When Cd4I5Cl (P3m1) is calculated with r²SCAN+rVV10, the magnetic moment is 0.00 μB per atom.
When the gadolinium copper phosphide Gd2Cu10P7 (P-3m1, no. 164) is calculated with DFT-r2SCAN (remark: the magnetic order is undecided), the magnetic moment is 0.00 μB per atom.
When La2Au2In intermetallic (P4/mbm, no. 127) is calculated with DFT-r2SCAN, the magnetic moment is 0.00 μB per atom.
When Ca6GaSiN2 (P4/mmm, no. 123) is calculated with DFT-r2SCAN, the magnetic moment is 0.00 μB per atom.
When the lithium nickel manganese oxide LiNiMnO4 (Imma, no. 74) is calculated with r²SCAN+U, the magnetic moment is 0.00 μB per atom.
When IrTeCl (C2/m) is calculated with r²SCAN+D4, the magnetic moment is 0.00 μB per atom.
We ran DFT-PBE on CaIrSn3 intermetallic (I4mm, no. 107) and found that its magnetic moment is 0.00 μB per atom.
When TlReOCl4 (C2/m, no. 12) is calculated with r²SCAN+rVV10, the magnetic moment is 0.00 μB per atom.
When ThIn (Fd-3m) is calculated with DFT-PBEsol, the magnetic moment is 0.00 μB per atom.
We ran r²SCANh on the lithium thallium oxide Li5TlO4 (I-42m, no. 121) and found that its magnetic moment is 0.00 μB per atom.
When Ca2AgBi intermetallic (Fm-3m, no. 225) is calculated with DFT-r2SCAN, the magnetic moment is 0.00 μB per atom.
When SbSeCl9 (C2/m, no. 12) is calculated with r²SCAN+D4, the magnetic moment is 0.00 μB per atom.